First-principles data

Within HSEsol, the (11-20) surface of ordered PbS0.2Te0.8 (space group R-3m) (t_film = 9.0 Å) is found to have a theoretical band-gap energy of 1.49 eV.

Ca4CoNi3O4 (space group Fmmm) was studied in PBEsol, where its theoretical band-gap energy equals 0.00 eV.